Computed values

Task: estimate the r2SCAN+rVV10 result for Mg₃K₂Te₄ in P1.
Answer: maximum thickness-shear mode (TSM) coupling k² 0.7 %, largest thin-film transverse piezoelectric coefficient e31,f 0.11 C/m² and (e31,f²/ε)_max 0.2 GPa